First-principles data

[PBEsol on HSE06 geometries] baddeleyite (ZrO2), silicon on the zirconium site complexed with titanium on the zirconium site, charge -1, spin 1/2, about C1 symmetry, nucleus: O with 1 Ti at 2.12 Å and 3 Zr at 2.14 to 2.26 Å, 2.12 Å from the atom with the most spin: isotropic ¹⁷O hyperfine coupling a = 3.44 MHz, axial ¹⁷O hyperfine coupling b (A∥ = a + 2b) = -2.43 MHz, quadrupole coupling eQVzz/h of ¹⁷O = -0.89 MHz, net spin on the atom (in its Voronoi cell) = 0.019 electrons